First-principles data

At the RPBE//rev-vdW-DF2 level, SiCl adsorbed on the Rh (111) facet (remark: the same calculation in rev-vdW-DF2 missed its lab check) shows a formation energy taking SiH4(g), HCl(g) and H2(g) as reference states of -2.30 eV.

According to r2SCAN+rVV10, a 2-atom cluster of silver on an α-cristobalite SiO2(101) slab terminated with 4.9 single silanols nm⁻² (putative global minimum, unreacted with the surface) (remark: this method missed its lab check) has a binding energy per atom relative to isolated adatoms (positive = bound) of 0.95 eV, an adatom detachment energy (one atom, final state an isolated adatom) of 1.90 eV, an E_form per atom (vs. bulk metal) of 1.81 eV and a binding energy per atom relative to free atoms (positive = bound) of 1.36 eV.

At the r²SCAN level, an O vacancy holding one H in amorphous In-Ga-Zn oxide (In:Ga:Zn = 2:3:1) (charge 0, with H bonded to In at 1.97 Å, In at 2.07 Å, and 2.40 Å from the nearest O) (remark: a learned potential made the glass) shows a Bader atomic charge of H of -0.41 e.

At the r²SCAN level, wurtzite-type Al0.75Sc0.25N with gallium substituted on 16.7% of the cation sites ((0001) film, biaxial strain ε = +1%, one quasi-random cation arrangement in an Al28Sc12Ga8N48 cell) (remark: the same calculation in r2SCAN+rVV10 missed its lab check) shows an ordinary component of the high-frequency dielectric tensor, E ⊥ c of 4.98 and an ion-clamped dielectric constant parallel to c of 5.19.

According to PBEsol + Landauer transport, O segregated to the Σ3 (111)[1-10] symmetric tilt GB in body-centred cubic Mo (interstitial, 5.82 solute atoms/nm²) (remark: the same calculation in r2SCAN missed its lab check on pure metals' clean boundaries) has a solute-induced increase in specific grain boundary resistance of 0.123 fΩ m², a specific resistance of 0.892 fΩ m², an electron reflection coefficient R (mean) of 52.7 % and a Landauer conductance per unit area of 0.5908 ×10¹⁵ S/m².

According to HSE06 + Boltzmann transport with a constant mean free path, Pd3Bi2S2 [No. 199] (r2SCAN lattice parameters and atomic positions) (remark: the same calculation in r2SCAN missed its lab check) has a weak-field ordinary Hall coefficient at 295 K of 4.55 ×10⁻¹⁰ m³/C.

According to ωB97X-D3(BJ), gaseous Si(OH)2(OMe)2 (name: dihydroxydimethoxysilane) has a zero point energy (ZPE) of 3.138 eV.

At the HSE06 + Boltzmann transport with a constant mean free path level, Hf2Zn [No. 139] (r2SCAN lattice parameters and atomic positions) (remark: not checked against measurements) shows an orbital contribution to the transverse MR ratio (3-axis avg., B·λ = 100 T·nm) of 0.69 %, an orbital contribution to the transverse MR ratio (3-axis avg., B·λ = 1000 T·nm) of 29 %, an orbital LMR at B × MFP = 100 T nm (mean of three axes) of 0.33 % and an orbital LMR at B × MFP = 1000 T nm (mean of three axes) of 16 %.